DFT results

beta-Si3N4 (P63/m), In substituting for Si, 1 in 12 by PBEsol (remark: doubtful: the moment doesn't fit the electron count, so bands are partly filled on this k-mesh) => total spin magnetic moment of the cell 0.666 Bohr magnetons, maximum spin magnetic moment on a single atom 0.128 Bohr magnetons
orthorhombic lithium aluminum bromide (LiAlBr₄) (Cmmm, no. 65), point defect Li_Al⁰, 48-atom cell by revPBE (remark: doubtful: the moment doesn't fit the electron count, so bands are partly filled on this k-mesh) => total spin magnetic moment of the cell 1.177 Bohr magnetons, maximum spin magnetic moment on a single atom 0.099 Bohr magnetons